Calculated properties

crystal; space group; case; functional; remark; result
InAlP2; P-4m2; Pt on In's site; DFT-r2SCAN; -; "distance from the Pt atom to its nearest neighbour, P (charge -2) 2.35 Å; displacement of the Pt atom from the lattice site (charge -2) 0.03 Å"
ordered In₀.₂₅Al₀.₇₅P; P4̄3m; Pt-on-Al substitution, alloy with ordered site occupancies; DFT-r2SCAN; this charge state isn't settled; "distance from the Pt atom to its nearest neighbour, P (charge -1) 2.35 Å; displacement of the Pt atom from the lattice site (charge -1) 0.01 Å"